Calculated properties

A C-on-O substitution neighboring a C-on-O substitution in monoclinic HfO₂ (charge -1, spin 1/2, on the O site with 4 Hf at a mean 2.20 Å and the O site with 3 Hf at a mean 2.08 Å, about C1 symmetry, nucleus: Hf with 6 O at 2.10 to 2.20 Å and 1 C at 2.35 Å, 2.93 Å from the atom with the most spin) was studied in r2SCAN on HSE06 geometries (remark: hardly checked against measurements for such a metal; the orbital term is left out, and may be large; the isotropic part lacks core polarization), where its isotropic component of the ¹⁷⁷Hf hyperfine tensor equals 73.1 MHz and its axial hyperfine constant b of hafnium-177 with A∥ = a + 2b equals 5.62 MHz. The reaction H2O(g) → OH* + H* (dissociative adsorption) at two bonded surface atoms (bare Si and bare Si) on Si(110) with H termination away from the reaction site (1.25 nm² supercell) was studied in transition-state theory on HSE06-D3(BJ)//r2SCAN+rVV10 (remark: r2SCAN+rVV10 missed its lab check on barriers), where its log10[k(800 °C)/s⁻¹], starting from the adsorbed state equals 10.6 and its log10[k(1000 °C)/s⁻¹], starting from the adsorbed state equals 10.9.